Calculated properties

Task: estimate the PET-OMat-S (machine-learned potential) result for In3Al2As2Sb3 [Imm2, #44].
Answer: lowest optical phonon at the zone centre (negative if imaginary) 38.05 cm⁻¹

Task: estimate the PBE result for CoCu2 [Fm-3m].
Answer: lowest optical phonon at the zone centre (negative if imaginary) 165.3 cm⁻¹

Task: estimate the PBE result for Rb3PtO2 [P42/mnm, #136].
Answer: lowest optical phonon at the zone centre (negative if imaginary) 12.98 cm⁻¹

Q: What does rigid-ion Morse (force field) give for MgGeO3 (magnesium metagermanate) [C2/m, #12]?
A: The lowest optical phonon at the zone centre (negative if imaginary) is 112.6 cm⁻¹.

Task: estimate the PBE result for Sc5AlN6 [C2/m].
Answer: lowest optical phonon at the zone centre (negative if imaginary) 159.3 cm⁻¹

Task: estimate the MACE-MPA-0 (machine-learned potential) result for GeSi2C2Sn [P3m1, #156].
Answer: lowest optical phonon at the zone centre (negative if imaginary) 69.99 cm⁻¹

Q: What does PET-OMat-S (machine-learned potential) give for ZrTiN [Pmn21, #31]?
A: The lowest optical phonon at the zone centre (negative if imaginary) is 91.36 cm⁻¹.

Task: estimate the PBE result for CoCuAl [I4mm, #107].
Answer: lowest optical phonon at the zone centre (negative if imaginary) 196.5 cm⁻¹

Q: What does PBE give for CdZn4STe4 [Imm2, #44]?
A: The lowest optical phonon at the zone centre (negative if imaginary) is 41.12 cm⁻¹.

Q: What does PBEsol give for CoPtNi [P3m1, #156]?
A: The lowest optical phonon at the zone centre (negative if imaginary) is 92.55 cm⁻¹.

Q: What does MACE-MPA-0 (machine-learned potential) give for Ta2W2CN3 [P3m1]?
A: The lowest optical phonon at the zone centre (negative if imaginary) is 66.73 cm⁻¹.

Q: What does PBE give for CdCuSe2 [R3m, #160]?
A: The lowest optical phonon at the zone centre (negative if imaginary) is 37.25 cm⁻¹.

Task: estimate the PET-MAD-S 1.6 (machine-learned potential) result for AuCuSn2 [P-3m1, #164].
Answer: lowest optical phonon at the zone centre (negative if imaginary) 69.72 cm⁻¹

Task: estimate the LDA result for Pt2GeSi [Pmc21, #26].
Answer: lowest optical phonon at the zone centre (negative if imaginary) 12.64 cm⁻¹

Task: estimate the PET-OMAD-S (machine-learned potential) result for RuIrSi2 [P4/mmm].
Answer: lowest optical phonon at the zone centre (negative if imaginary) 95.73 cm⁻¹

Task: estimate the LDA result for InGaSe2 [R3m].
Answer: lowest optical phonon at the zone centre (negative if imaginary) 46.22 cm⁻¹